Calculated properties

isolated Ta adatom on Cu(110) under 3% biaxial compressive strain by transition-state theory on r2SCAN+rVV10 (remark: not checked against measurements; the adatom is metastable, as it's lower once it enters or rearranges the surface; the adatom is partly embedded, or the surface buckles under it) → adatom hop rate per path along the second-easiest diffusion direction at 25 °C 2.8e-31 s⁻¹, adatom hop rate per path along the second-easiest diffusion direction at 100 °C 1.4e-22 s⁻¹, adatom hop rate per path along the second-easiest diffusion direction at 250 °C 1.2e-12 s⁻¹, adatom hop rate per path along the second-easiest diffusion direction at 400 °C 3.6e-07 s⁻¹
In_1 on clean NiAl(110) by transition-state theory on rev-vdW-DF2 with r2SCAN+rVV10's prefactor (remark: the same calculation in r2SCAN+rVV10 missed its lab check on barriers) → adatom hop rate per path along the second-easiest diffusion direction at 25 °C 5.8e+06 s⁻¹, adatom hop rate per path along the second-easiest diffusion direction at 100 °C 6.7e+07 s⁻¹, adatom hop rate per path along the second-easiest diffusion direction at 250 °C 1.1e+09 s⁻¹, adatom hop rate per path along the second-easiest diffusion direction at 400 °C 5.1e+09 s⁻¹
Au_1 on bare monoclinic ZrO$_{2}$($\bar{1}$11) by transition-state theory on r2SCAN+rVV10 (remark: this method missed its lab check on barriers) → adatom hop rate per path along the second-easiest diffusion direction at 25 °C 8000 s⁻¹, adatom hop rate per path along the second-easiest diffusion direction at 100 °C 400000 s⁻¹, adatom hop rate per path along the second-easiest diffusion direction at 250 °C 3.6e+07 s⁻¹, adatom hop rate per path along the second-easiest diffusion direction at 400 °C 4.2e+08 s⁻¹
a single Mn adatom on W(211) by transition-state theory on RPBE with PBEsol's prefactor (remark: the same calculation in r2SCAN+rVV10 missed its lab check on barriers) → adatom hop rate per path along the second-easiest diffusion direction at 25 °C 2.9e-09 s⁻¹, adatom hop rate per path along the second-easiest diffusion direction at 100 °C 5.2e-05 s⁻¹, adatom hop rate per path along the second-easiest diffusion direction at 250 °C 3.7 s⁻¹, adatom hop rate per path along the second-easiest diffusion direction at 400 °C 1800 s⁻¹
Au_1 on clean InAs(110) by transition-state theory on r2SCAN+rVV10 (remark: this method missed its lab check on barriers; the adatom is metastable, as it's lower once it enters or rearranges the surface; a lower route may have been missed; the saddle lies beneath the surface; the program warned about an electronic state; the prefactor is assumed, and may be tenfold off) → adatom hop rate per path along the second-easiest diffusion direction at 25 °C 0.0022 s⁻¹, adatom hop rate per path along the second-easiest diffusion direction at 100 °C 2.0 s⁻¹, adatom hop rate per path along the second-easiest diffusion direction at 250 °C 4800 s⁻¹, adatom hop rate per path along the second-easiest diffusion direction at 400 °C 350000 s⁻¹
O_1 on clean InP(110) by transition-state theory on PBEsol with r2SCAN+rVV10's prefactor (remark: the same calculation in r2SCAN+rVV10 missed its lab check on barriers) → adatom hop rate per path along the second-easiest diffusion direction at 25 °C 3.5e-19 s⁻¹, adatom hop rate per path along the second-easiest diffusion direction at 100 °C 6.5e-13 s⁻¹, adatom hop rate per path along the second-easiest diffusion direction at 250 °C 9.4e-06 s⁻¹, adatom hop rate per path along the second-easiest diffusion direction at 400 °C 0.089 s⁻¹
O_1 on clean GaAs(110) by transition-state theory on rev-vdW-DF2 with r2SCAN+rVV10's prefactor (remark: the same calculation in r2SCAN+rVV10 missed its lab check on barriers; the saddle lies beneath the surface) → adatom hop rate per path along the second-easiest diffusion direction at 25 °C 1.1e-18 s⁻¹, adatom hop rate per path along the second-easiest diffusion direction at 100 °C 1.7e-12 s⁻¹, adatom hop rate per path along the second-easiest diffusion direction at 250 °C 2.1e-05 s⁻¹, adatom hop rate per path along the second-easiest diffusion direction at 400 °C 0.17 s⁻¹
individual sulfur atom on otherwise adsorbate-free NiSi(010) (Pnma indexing, smallest lattice constant b) by transition-state theory on rev-vdW-DF2 with r2SCAN+rVV10's prefactor (remark: the same calculation in r2SCAN+rVV10 missed its lab check on barriers; probably depends on the cell's size; the thin slab distorts; the surface is metastable, as it has a lower form) → adatom hop rate per path along the second-easiest diffusion direction at 25 °C 3.2e-10 s⁻¹, adatom hop rate per path along the second-easiest diffusion direction at 100 °C 9.5e-06 s⁻¹, adatom hop rate per path along the second-easiest diffusion direction at 250 °C 1.2 s⁻¹, adatom hop rate per path along the second-easiest diffusion direction at 400 °C 790 s⁻¹